SnSr₄Te₅ [I4/mmm]; r2SCAN; formation energy: -1.67 eV/atom
HgCd4S2Te3 [R3m]; MS0 (remark: doubtful: it includes the strain energy of another functional's geometry); formation energy: -0.45 eV/atom
Al₃CoIrNiZr₃ [P-6]; HSE06 (remark: doubtful: it relaxed to a cell whose proportions differ from the given one's by over 8%); formation energy: -0.75 eV/atom
Ag₂Cu₃Ni [P-3m1]; r2SCAN; formation energy: 0.17 eV/atom
Hf₃O₂S₂Zr [P3m1]; PBEsol; formation energy: -1.88 eV/atom
Li₂S₃Sn [Imm2]; PET-MAD-S 1.6 (machine-learned potential); formation energy: -1.07 eV/atom
Cd₃MgTi₈ [C2/m]; PBEsol; formation energy: -0.08 eV/atom
AsBaRb [F-43m]; r2SCAN+rVV10 (remark: doubtful: it includes the strain energy of another functional's geometry); formation energy: -0.90 eV/atom
PbB2S4 [I422]; RPA@r2SCAN; formation energy: -0.66 eV/atom
Rb₂SnTe₄Zn [I-42m]; PET-OMAD-S (machine-learned potential); formation energy: -0.61 eV/atom
Sc3RhZn2 [P4/mmm]; vdW-DF3-opt1; formation energy: -0.62 eV/atom
Al₂Cd₂GeN₆Si [P1]; PBEsol; formation energy: -0.74 eV/atom
In6GaSbAs6 [R3m]; PET-OMAD-S (machine-learned potential); formation energy: -0.19 eV/atom
Pb2ZnSSe2 [Imm2]; vdW-DF3-opt2 (remark: doubtful: it includes the strain energy of another functional's geometry); formation energy: -0.50 eV/atom
SbTeO [I4/mmm]; HSE06; formation energy: -0.45 eV/atom
TaPtSi [Pnma]; LDA; formation energy: -0.75 eV/atom
Au₂CuTi [P4mm]; MS-PBEl (remark: doubtful: it includes the strain energy of another functional's geometry); formation energy: -0.27 eV/atom
Al₂InSb₄Sc [I-4]; HSE06; formation energy: -0.33 eV/atom
Cd₂O₅Zn₃ [R3m]; HSE06; formation energy: -1.28 eV/atom
PtRhAl2 [I4/mmm]; r2SCAN; formation energy: -1.08 eV/atom
Cd₃Hg₂MgTe₆ [P3m1]; AM05; formation energy: -0.39 eV/atom
AsNi₃Zn₂ [R-3m]; MACE-MPA-0 (machine-learned potential); formation energy: -0.17 eV/atom
BrCl₇Sr₄ [Pm]; r2SCAN; formation energy: -2.80 eV/atom
CaMn₂O₈ [P-3m1]; optB88-vdW; formation energy: -1.92 eV/atom
AlInPb₂ [P4/mmm]; HSE06 (remark: doubtful: it relaxed to a cell whose proportions differ from the given one's by over 8%); formation energy: 0.12 eV/atom
AlB₄Ti [P6/mmm], superlattice period 2 + 2; PBEsol; formation energy: -0.57 eV/atom
NaCd2GaSe2S2 [Fmm2]; PBEsol; formation energy: -0.74 eV/atom
IrKS₂ [R-3m]; optB88-vdW; formation energy: -0.92 eV/atom
LaAu2Cd2 [I4/mmm]; WC; formation energy: -0.51 eV/atom
GeHfO₄ [C222₁]; PBEsol; formation energy: -2.52 eV/atom
TaNiCu2 [P4/mmm]; PET-OMat-S (machine-learned potential); formation energy: 0.09 eV/atom
Zn2Ga2Sn2Sb5P [C2]; LDA (remark: doubtful: it includes the strain energy of another functional's geometry); formation energy: -0.02 eV/atom